First-principles data

Q: What does GFN1-xTB (tight binding) give for Si2Ge3C (Imm2)?
A: The theoretical Vickers hardness (Hv, empirical model) is 6.499 GPa, the polycrystalline longitudinal elastic wave velocity vl is 6.024 km/s, the transverse sound velocity vt of the polycrystalline aggregate is 3.253 km/s and the Debye temperature (elastic) is 401.9 K.

Task: estimate the DFT (PBEsol) result for monoclinic Al3GaAs2Sb2 (C2, #5).
Answer: theoretical Vickers hardness (Hv, empirical model) 5.169 GPa, polycrystalline longitudinal elastic wave velocity vl 4.941 km/s, transverse sound velocity vt of the polycrystalline aggregate 2.793 km/s and Debye temperature (elastic) 313.3 K

Q: What does DFT (PBEsol) give for orthorhombic InAlB2Sb3P (Pmm2, #25)?
A: The theoretical Vickers hardness (Hv, empirical model) is 5.068 GPa, the polycrystalline longitudinal elastic wave velocity vl is 4.660 km/s, the transverse sound velocity vt of the polycrystalline aggregate is 2.525 km/s and the Debye temperature (elastic) is 299.1 K.

Q: What does DFT (PBEsol) give for monoclinic InGaB2As3Sb (Cm, #8)?
A: The theoretical Vickers hardness (Hv, empirical model) is 7.109 GPa, the polycrystalline longitudinal elastic wave velocity vl is 5.005 km/s, the transverse sound velocity vt of the polycrystalline aggregate is 2.861 km/s and the Debye temperature (elastic) is 349.0 K.

Q: What does DFT (PBEsol) give for monoclinic SiGe4C (Cm, #8)?
A: The theoretical Vickers hardness (Hv, empirical model) is 9.920 GPa, the polycrystalline longitudinal elastic wave velocity vl is 6.007 km/s, the transverse sound velocity vt of the polycrystalline aggregate is 3.612 km/s and the Debye temperature (elastic) is 452.4 K.

Task: estimate the DFT (PBEsol) result for In3GaAl2P4As2 (Cm).
Answer: theoretical Vickers hardness (Hv, empirical model) 5.570 GPa, polycrystalline longitudinal elastic wave velocity vl 5.253 km/s, transverse sound velocity vt of the polycrystalline aggregate 2.907 km/s and Debye temperature (elastic) 336.5 K